DFT results

rev-vdW-DF2 run on the reaction Ru(CH2CHCHCH2)(PhEt)* → Ru(CH2CHCHCH2)* + PhEt* on Ru(10-15) precovered with 5.9 NH per nm², 1.69 nm² cell, PhEt: ethylbenzene (remark: the barrier may be far too high, as the path may not begin at the reactant's lowest pose; the layer rearranges into a higher form than its reference, and a lower one may exist; the search may have missed a lower arrangement of the layer) finished: Ru-C separation at the saddle point for the dissociating bond = 2.39 Å, magnitude of the TS imaginary frequency with the slab atoms held fixed = 109 cm^-1, net QTAIM charge on the adsorbate in the transition state = -0.57 e, zero-point energy correction to the forward activation energy = -0.03 eV